{"compound": "one C atom on suspended monolayer hexagonal BN with a tetravacancy of one B and its three bonded neighbours", "system": "where it lands", "method": "rev-vdW-DF2 on r2SCAN+rVV10 geometries", "remark": "bonds of the sheet break open", "total spin magnetic moment [μ_B]": 2}
{"compound": "Si on Ga's site with added H near the interface of Al2O3 on GaN(0001)", "system": "6.1 Å into the GaN from interface 1, the Ga face, (0001), of GaN against Al2O3", "method": "hybrid DFT (HSE06)", "remark": "one site in one model", "total spin magnetization in charge state 0 [μ_B]": 0.00}
{"compound": "near-interface Al vacancy in Al2O3/Al0.25Ga0.75N(0001)", "system": "3.4 Å into the Al0.25Ga0.75N from interface 1, the Ga face, (0001), of Al0.25Ga0.75N against Al2O3, at a site bonded to 4 N", "method": "hybrid DFT (HSE06)", "remark": "one site in one model; the defect moves or rebonds away from this site", "total spin magnetization in charge state +2 [μ_B]": 1, "minimum nitrogen–nitrogen separation across the vacancy in the +2 charge state [Å]": 1.46, "maximum on-site spin moment from Hirshfeld partitioning, on N, charge state +2 [μ_B]": 0.63}
{"compound": "free-standing graphene with a four-atom hole (one C and its three neighbours) whose 6 rim atoms each carry one H", "system": "in a periodic sheet of 74 atoms", "method": "RPBE-D3(0) on r2SCAN+rVV10 geometries", "total spin magnetic moment [μ_B]": 2}
{"compound": "Si vacancy with added H near the interface of SiO2 on Si0.75Ge0.25(001) strained to Si", "system": "0.9 Å into the Si0.75Ge0.25 from interface 1", "method": "hybrid DFT (HSE06)", "remark": "one site in one model; the passivant doesn't stay bonded at the defect; the defect moves or rebonds away from this site", "total spin magnetization in charge state +1 [μ_B]": 0.00, "H–Si bond length, the shortest bond of the H atom, in charge state +1 [Å]": 1.493, "IAO atomic charge of H for the defect in charge state +1 [e]": -0.09}
{"compound": "O interstitial near the amorphous ZrO2/amorphous Al2O3 interface", "system": "0.9 Å into the amorphous Al2O3 from interface 1, bonded to 2 Al + 1 Zr at charge +2, bonded to 3 Al at charge -2", "method": "hybrid DFT (HSE06)", "remark": "one site in one model; its depth differs with its charge", "total spin magnetization in charge state -2 [μ_B]": 0.00, "O–Al bond length, the shortest bond of the O atom, in charge state -2 [Å]": 1.776, "IAO atomic charge of O for the defect in charge state -2 [e]": -0.91}
{"compound": "one H atom on freestanding h-BN monolayer with a Stone–Thrower–Wales defect", "system": "the relaxed defect's two sides differ, and one is called the upper, where it lands from below", "method": "RPBE-D3(0) on r2SCAN+rVV10 geometries", "remark": "the atom heals the defect", "total spin magnetic moment [μ_B]": 1}
{"compound": "near-interface H interstitial at Al2SiO5 on GaN(0001)", "system": "5.1 Å into the GaN from interface 2, the N face, (000-1), of GaN against Al2SiO5, bonded to 1 N at charge +1, bonded to 3 Ga at charge -1", "method": "hybrid DFT (HSE06)", "remark": "one site in one model", "total spin magnetization in charge state 0 [μ_B]": 1, "IAO atomic charge of H for the defect in charge state 0 [e]": 0.05, "maximum on-site spin moment from Hirshfeld partitioning, on H, charge state 0 [μ_B]": 0.36}
{"compound": "missing Si atom close to the Si3N4/Si(111) heterointerface", "system": "3.7 Å into the Si from interface 1, at a site bonded to 4 Si", "method": "hybrid DFT (HSE06)", "remark": "one site in one model; the defect moves or rebonds away from this site", "total spin magnetization in charge state 0 [μ_B]": 0.00, "minimum silicon–silicon separation across the vacancy in the 0 charge state [Å]": 3.07}
{"compound": "O_i near Al2O3/Ga-terminated GaAs(001)", "system": "1.4 Å into the amorphous Al2O3 from interface 2, the lower cation-terminated (001) face of GaAs against Al2O3, bonded to 1 Al + 1 O at charge 0, bonded to 1 Al + 1 Ga at charge -2", "method": "hybrid DFT (HSE06)", "remark": "one site in one model", "total spin magnetization in charge state 0 [μ_B]": 0.00, "distance from the O atom to its nearest bonded neighbour, O, charge state 0 [Å]": 1.484, "IAO atomic charge of O for the defect in charge state 0 [e]": -0.50}
{"compound": "Si_C near the 4H-SiC(0001)/Al2O3 interface", "system": "5.8 Å into the 4H-SiC from interface 2, the C face, (000-1), of 4H-SiC against Al2O3, at a site bonded to 4 Si", "method": "hybrid DFT (HSE06)", "remark": "one site in one model", "total spin magnetization in charge state +2 [μ_B]": 0.00, "distance from the Si atom to its nearest bonded neighbour, Si, charge state +2 [Å]": 2.187, "IAO atomic charge of Si for the defect in charge state +2 [e]": -0.02}
{"compound": "carbon on the oxygen site with added hydrogen near the interface of a-HfO2 on a-InGaZnO4", "system": "6.7 Å into the amorphous InGaZnO4 from interface 1", "method": "hybrid DFT (HSE06)", "remark": "one site in one model", "total spin magnetization in charge state 0 [μ_B]": 1, "maximum on-site spin moment from Hirshfeld partitioning, on C, charge state 0 [μ_B]": 0.54}
{"compound": "unsaturated bond on a Si atom bonded to three N atoms, close to the interface of Si3N4 on GaN(1-100)", "system": "4.5 Å into the amorphous Si3N4 from interface 1", "method": "hybrid DFT (HSE06)", "remark": "one site in one model", "total spin magnetization in charge state +1 [μ_B]": 0.00, "Si–N bond length, the shortest bond of the Si atom, in charge state +1 [Å]": 1.647, "IAO atomic charge of Si for the defect in charge state +1 [e]": 1.49}
{"compound": "O vacancy with added 2 H near the interface of amorphous Al2O3 on ZnO(11-20)", "system": "0.5 Å into the ZnO from interface 1", "method": "hybrid DFT (HSE06)", "remark": "one site in one model", "total spin magnetization in charge state +2 [μ_B]": 0.00}
{"compound": "normal Si-Si bond with an extra O atom near the interface of SiO2 on the (001) face of relaxed Si0.25Ge0.75", "system": "0.7 Å into the Si0.25Ge0.75 from interface 2", "method": "hybrid DFT (HSE06)", "remark": "one site in one model", "total spin magnetization in charge state 0 [μ_B]": 0.00, "O–Si bond length, the shortest bond of the O atom, in charge state 0 [Å]": 1.622, "IAO atomic charge of O for the defect in charge state 0 [e]": -0.92}
{"compound": "substitutional B on the Si sublattice with added H, close to the interface of SiO2 on Si(001) (model 2)", "system": "0.6 Å into the amorphous SiO2 from interface 1", "method": "hybrid DFT (HSE06)", "remark": "one site in one model", "total spin magnetization in charge state 0 [μ_B]": 0.00}